[r2SCAN] Sr₄ZnGa₂ (I4/mmm, tetragonal): states at the Fermi level = 0.57 per eV per atom
[r²SCAN+U] Tl4AgNp3O12 (Im-3m): states at the Fermi level = 0.28 per eV per atom
[r2SCAN] LaAu3Al7 (R-3c): states at the Fermi level = 0.19 per eV per atom
[r2SCAN] Cr₂CoNi₉ (P4/mmm, tetragonal): states at the Fermi level = 1.22 per eV per atom
[r2SCAN] Ca₂CuSn₆ (Amm2, orthorhombic): states at the Fermi level = 0.34 per eV per atom
[r2SCAN] Zr₄Ti₂Zn₃C₃ (C2/c, monoclinic): states at the Fermi level = 0.54 per eV per atom
[r2SCAN] Hf₄W₂Al₃C₃ (C2/c, monoclinic): states at the Fermi level = 0.29 per eV per atom
[r2SCAN] Sc4Ti2Ga3N3 (C2/c): states at the Fermi level = 0.47 per eV per atom
[r²SCAN+U] NaCuCo2F8 (Cmmm): states at the Fermi level = 0.53 per eV per atom
[r2SCAN] Ca₂MnRh₄P₃ (P4̄m2, tetragonal): states at the Fermi level = 0.35 per eV per atom
[r2SCAN] Ba2AuIn4Ge3 (P-4m2): states at the Fermi level = 0.33 per eV per atom
[r2SCAN] ZrNbPd₁₄ (P4/mmm, tetragonal): states at the Fermi level = 0.85 per eV per atom
[r²SCAN+rVV10] Ba₅RhBi₂ (Pbam, orthorhombic): states at the Fermi level = 0.20 per eV per atom
[r2SCAN] SrCoIn₄ (Pmma, orthorhombic): states at the Fermi level = 0.28 per eV per atom
[r2SCAN] LiYb₂InGe₂ (Pnma, orthorhombic): states at the Fermi level = 0.16 per eV per atom
[r2SCAN] Y4NiTe (Pnma): states at the Fermi level = 0.59 per eV per atom
[r2SCAN] CuTaTe₂ (P2₁/m, monoclinic): states at the Fermi level = 0.31 per eV per atom
[r2SCAN] Li₂Sc₂PdPtAl₂ (P4̄m2, tetragonal): states at the Fermi level = 0.73 per eV per atom
[r2SCAN] Pt₇Ag₆ (R3̄m, rhombohedral): states at the Fermi level = 0.47 per eV per atom
[r2SCAN] Ag₂(BF₄)F₂ (Pmc2₁, orthorhombic): states at the Fermi level = 0.22 per eV per atom
[r2SCAN] TiNbMoIr (F4̄3m, cubic): states at the Fermi level = 0.30 per eV per atom
[r2SCAN] Hf4BCS2 (P2/m): states at the Fermi level = 0.28 per eV per atom
[r²SCAN+rVV10] ThSbTe (P4/nmm, tetragonal): states at the Fermi level = 0.41 per eV per atom
[r²SCAN+rVV10] CoSc₆Te₅ (C2/m, monoclinic): states at the Fermi level = 0.20 per eV per atom